Calculations on YFe6Ga6 in #71 with r²SCAN yield a vibrational Helmholtz free energy at 50 K of 34 meV per atom, a vibrational Helmholtz free energy at 100 K of 32 meV per atom, a vibrational Helmholtz free energy at 200 K of 16 meV per atom, a vibrational Helmholtz free energy at 298 K of -11 meV per atom, a vibrational Helmholtz free energy at 600 K of -135 meV per atom and a vibrational Helmholtz free energy at 1000 K of -358 meV per atom.
With HSE06 + spin-orbit coupling, we obtain for hole carriers in Bi2Hg3S2Cl8 in #12 a thermopower at 900 K for a doping level of 1e+18 cm⁻³ of 751 μV K⁻¹, a thermopower at 900 K for a doping level of 1e+19 cm⁻³ of 553 μV K⁻¹, a thermopower at 900 K for a doping level of 1e+20 cm⁻³ of 354 μV K⁻¹ and a thermopower at 900 K for a doping level of 1e+21 cm⁻³ of 156 μV K⁻¹.